* H-terminated Si(100)-(2×1) (one H per dimer atom), band of the antisymmetric Mo-Cl stretch of Cl bonded to Mo (the lower in wavenumber of 2 such; one mode per cell) at the reacting site after the step Si-H* + MoCl5 → Si-MoCl4* + HCl, 1.2 nm² cell: GGA-PBEsol (remark: the product may have lower forms) d_avg of the bonds involved in the stretching mode 2.289 Å
* clean Si0.25Ge0.75(001)-2×1, band of the Si-Ge stretch of GeH3 bonded to Si (mixed with the motion of the slab's own bonds; one mode per cell) at the reacting site after the step GeH4(g) → GeH3* + H* (at the two atoms of one dimer (bare Si and bare Si)), 2.5 nm² cell: rev-vdW-DF2 (remark: the product may have lower forms) d_avg of the bonds involved in the stretching mode 2.385 Å
* NH₂/NH-terminated β-Si₃N₄(0001) (6.0 NH₂ nm⁻², 6.0 NH nm⁻²), band of the C-H stretch of CH2 bonded to C and N (the lower in wavenumber of 2 such; 4 modes per cell) at the reacting site after the step N-H* + Hf(NEtMe)4 → N-Hf(NEtMe)3* + HNEtMe, 1.5 nm² cell: rev-vdW-DF2 (remark: the product may have lower forms) d_avg of the bonds involved in the stretching mode 1.117 Å
* SiO₂(101) (α-cristobalite, 4.9 single silanols/nm²), band of the Si-O stretch of O bonded to Hf and Si (mixed with the Hf-O stretch of O bonded to Hf and Si; one mode per cell) at the reacting site before the step Hf-O-H* + ZrCl4 → Hf-O-ZrCl3* + HCl (earlier: HfCl4 binds at O-H and loses Cl as HCl, then H2O replaces the grafted group's Cl with OH, releasing HCl (three times)), 1.6 nm² cell: rev-vdW-DF2 d_avg of the bonds involved in the stretching mode 1.621 Å